First-principles data

gas-phase ion-pair formation e⁻ + MoCl5(SMe) → MoCl5⁻ + SMe⁺ + e⁻ by ωB97M-V//ωB97X-D3(BJ) (remark: not checked against measurements; far from the other functionals; spin-contaminated) => thermochemical threshold energy at 0 K 5.52 eV
a Ge dangling bond (backed by three Ge) with N in place of the Ge near the interface of Al2O3 on Ge(001), 0.3 Å into the Ge from interface 1, the upper (001) face of Ge against Al2O3 by HSE06 (remark: one site in one model; this method missed its lab check) => transition level above valence band of Ge (0/-1) 0.61 eV
gaseous PbBr2 by PBE0-D3(BJ) => dipole moment 4.11 D, HOMO energy -7.81 eV, computed HOMO-LUMO gap 4.61 eV, zero-point energy 2.9 kJ/mol, standard entropy at 298 K 335 J/(mol K), harmonic wavenumber of the strongest infrared band 207 cm-1
Ti_Cu defect 3.6 Å below the Cu(100) surface by RPBE on rescaled rev-vdW-DF2 geometries (remark: the same calculation in rev-vdW-DF2 missed its lab check on pure metals) => substitution energy (Ti taken from solid Ti, Cu returned to solid Cu) 0.19 eV, segregation energy (from the like site 5.4 Å deep, negative if this site is favored) 0.07 eV
three-coordinated Si bonded to one Ge, one O and one Si near the interface of HfO₂/SiO₂ on Si₀.₇₅Ge₀.₂₅(001) biaxially strained to Si, 0.6 Å into the Si0.75Ge0.25 from interface 1, the upper (001) face of Si0.75Ge0.25 against SiO2, total charge 0, reaction: Si• + HCl → Si-Cl + H by RPBE (remark: one path at one site in one model; the molecule starts bonded to another atom; the released atom ends up bonded, not free; an end point may not be fully relaxed; the products have a lower arrangement; not checked against measurements) => reaction energy (final less initial state) 0.88 eV
vitreous Si₂N₂O, reaction Si-N + HF → Si-F + H-N of one molecule with one Si-N bond, one site picked for a low TS (d(Si–N) = 1.75 Å, CN(attacked Si) = 4 N, CN(leaving N) = 3 Si, ∠Si–N–Si = 115° and 154° to the bond), product by r2SCAN+rVV10 (remark: a learned potential made the glass; the attacked bond doesn't fully break) => distance from the attacked Si to the leaving N 1.96 Å, distance from the attacked Si to the molecule's F 1.82 Å, distance from the molecule's F to the transferred H 1.75 Å, distance from the leaving N to the transferred H 1.03 Å
interstitial Ti inside the layer in free-standing monolayer 2H-MoS2 by rev-vdW-DF2 (remark: the same atoms are lower as another defect; such values missed their lab check) => transition level above valence band (+1/0) 0.26 eV, transition level below conduction band (+1/0) 1.47 eV, transition level relative to the vacuum level (+1/0) -5.90 eV, transition level above valence band (0/-1) 1.27 eV, transition level below conduction band (0/-1) 0.46 eV, transition level relative to the vacuum level (0/-1) -4.89 eV
gaseous GeBr2⁺, doublet, cation of: dibromogermylene by ωB97X-D3(BJ) => Ge-Br distance (center to ligand) 2.217 Å, Br-Ge-Br angle 121 degrees
4H-CSi, carbon-site nitrogen next to a missing silicon atom, 4H polytype, charge state -2, C1 symmetry, close to Cs by r2SCAN => mean distance from N to 3 Si neighbours (for the defect's N) 1.765 Å, net spin moment 1 μB
c-BP, boron-site chromium by r2SCAN with HSE06 band edges (remark: unreliable, as a larger cell changes the relaxation energy greatly; this method missed its lab check on levels) => mean phonon energy (hole capture at charge 0) 35 meV
dissociative electron attachment to gas-phase RuCl₃Br yielding RuCl₂Br⁻ + Cl by ωB97M-V//ωB97X-D3(BJ) (remark: not checked against measurements; a ground state's spin is unsure) => thermochemical threshold energy at 0 K -1.48 eV
LuRu (Pm3̄m), monocrystalline with (110) top facet, current flow in the plane of that facet and normal to [001], zero surface specularity by r2SCAN + a Boltzmann size-effect model (remark: not checked against measurements; its bulk resistivity comes from a calculation that missed its lab check) => thin-film resistivity at 295 K (5 nm thick) 18.0 μΩ cm, thin-film resistivity at 295 K (10 nm thick) 12.5 μΩ cm, thin-film resistivity at 295 K (20 nm thick) 9.60 μΩ cm